Calculated properties

DFT-r2SCAN run on amorphous phase of InGaZnO4 (270 K/ps quench), Ga atom (with a share of the trapped electrons; neighbours O at 1.84, 1.88 and 1.97 Å; nearest metal Zn at 2.52 Å; 1.47 Å from the defect) at an O vacancy (charge 0; the missing O was bonded to 1 Ga and 2 Zn; nearest metals Ga at 1.5 Å, Zn at 1.7 Å, Zn at 1.9 Å, Ga at 2.7 Å and Ga at 2.7 Å) (remark: a learned potential made the glass; includes a lasting rearrangement of the glass) finished: increase in s-electron count within the atomic sphere relative to the same atom without the defect = 0.08
transition-state theory on r²SCAN+rVV10 run on amorphous SiO2 with 4.1 OH per 100 Å² of surface, HfCl4 adsorbed on a full inhibitor layer of benzotriazole (bound by benzotriazole + OH* → C6H4N3* + H2O; 2.1 per nm²), less one molecule per cell,, 1.45 nm² cell (remark: not checked against measurements; one patch of a glass that a learned potential made; the reference layer relaxed to a lower form; the slab has a lower form; with estimated vibrations) finished: Arrhenius Ea for molecular desorption at 250 °C = 1.44 eV, log10 A (s⁻¹), molecular desorption, 250 °C = 17.1, common logarithm of k_des in s⁻¹ for the molecularly adsorbed species leaving intact at 150 °C = 0.0, common logarithm of k_des in s⁻¹ for the molecularly adsorbed species leaving intact at 250 °C = 3.3, common logarithm of k_des in s⁻¹ for the molecularly adsorbed species leaving intact at 350 °C = 5.5